| formula | space group | theory | result |
|---|---|---|---|
| Y8SnSb5 | I-4 | r2SCAN+rVV10 | sizes of spin moments (with spin-orbit coupling, Y) 0.28 μB; net spin moment (with spin-orbit coupling) 4.79 μB per formula unit |
| Rb₂TlFeF₆ | P2₁/c, #14 | r2SCAN+U | sizes of spin moments (with spin-orbit coupling, Fe) 4.08 μB |
| RbNaHgF₆ | P312, #149 | DFT (r2SCAN) | sizes of spin moments (with spin-orbit coupling, Hg) 0.58 μB; sizes of spin moments (with spin-orbit coupling, F) 0.23 μB; net spin moment (with spin-orbit coupling) 1.96 μB per formula unit |
| Pa2AmO6 | P-3m1 | DFT (r2SCAN) | sizes of spin moments (with spin-orbit coupling, Pa) 0.05 μB; sizes of spin moments (with spin-orbit coupling, Am) 5.44 μB |
| La₂NiPd₄Sb₃ | P4̄m2, #115 | DFT (r2SCAN) | sizes of spin moments (with spin-orbit coupling, Ni) 0.75 μB |
| FeCo₂Ir₉ | P4/mmm, #123 | DFT (r2SCAN) | sizes of spin moments (with spin-orbit coupling, Fe) 3.21 μB; sizes of spin moments (with spin-orbit coupling, Co) 2.07 μB |
| Na₂ScPaTe₄ | P2/m, #10 | r2SCAN+rVV10 | sizes of spin moments (with spin-orbit coupling, Sc) 0.22 μB; sizes of spin moments (with spin-orbit coupling, Pa) 1.20 μB |
| KAuUSe₃ | Cmcm, #63 | r2SCAN+rVV10 | sizes of spin moments (with spin-orbit coupling, U) 1.89 μB; net spin moment (with spin-orbit coupling) 1.91 μB per formula unit |
| MoFeIr₂ | I4/mmm, #139 | DFT (r2SCAN) | sizes of spin moments (with spin-orbit coupling, Mo) 0.33 μB; sizes of spin moments (with spin-orbit coupling, Fe) 2.94 μB; net spin moment (with spin-orbit coupling) 2.62 μB per formula unit |
| Tl₃PaPu₂Se₆ | C2/m, #12 | r2SCAN+rVV10 | sizes of spin moments (with spin-orbit coupling, Pa) 0.97 μB; sizes of spin moments (with spin-orbit coupling, Pu) 4.87 μB; net spin moment (with spin-orbit coupling) 11.58 μB per formula unit |
| HgCrNpO6 | C2/c | DFT (r2SCAN) | sizes of spin moments (with spin-orbit coupling, Cr) 1.62 μB; sizes of spin moments (with spin-orbit coupling, Np) 0.95 μB; net spin moment (with spin-orbit coupling) 2.93 μB per formula unit |
| AgPuBr₄ | C2/m, #12 | r2SCAN+rVV10 | sizes of spin moments (with spin-orbit coupling, Pu) 4.61 μB |